{"compound": "fluorinated monoclinic ZrO2(-111), with 18.0 F per nm²", "system": "reaction Zr(THF)* + 4 F* → Zr vacancy + ZrF4(THF)(g) at a top Zr atom (originally bonded to 6 F; already out on the surface, 6.4 Å from its lattice site), in a rebuilt form of the surface, 1.33 nm² cell", "method": "rev-vdW-DF2//r2SCAN+rVV10", "remark": "not checked against measurements; includes a rearrangement of the surface; the surface has many rebuilt forms, and lower ones may exist; the surface is metastable, as it has a lower form", "desorption energy of the etch product [eV]": 2.48}